Simulation summary

tetragonal (P42/nmc) Hf0.5Zr0.5O2 with Mg on 3.12% of the cation sites and compensating vacancies on 1.56% of the O sites, clamped to the polar phase's (111) plane at +3% biaxial strain, in its own lowest orientation, one quasi-random Zr16Hf15MgO63 cell by r2SCAN+rVV10 (remark: the tetragonal cell is distorted, and is tetragonal only on average) → mean Born dynamical charge of Mg 2.25 e, mean Born dynamical charge of Hf 5.18 e, mean Born dynamical charge of Zr 5.29 e, mean Born dynamical charge of O -2.61 e